## monoclinic Zn3MgS2Te2 [C2, no. 5], uniaxial strain ε = -0.8% along [100]
PBEsol results
remark: without LO-TO splitting
top optical phonon: 350 cm⁻¹

## trigonal V2HfBaO8 [P-3m1, no. 164], biaxially strained by +2% in the (10-10) plane, cell otherwise fixed
PBEsol results
remark: without LO-TO splitting
top optical phonon: 958 cm⁻¹